DFT results

- S1 Sc1 Se1 Y1 (Cm, No. 8): DFT (LDA) (remark: doubtful: it includes the strain energy of another functional's geometry) mixing enthalpy with respect to R3m Sc2SeS and R3m Y2SeS 21.48 meV/atom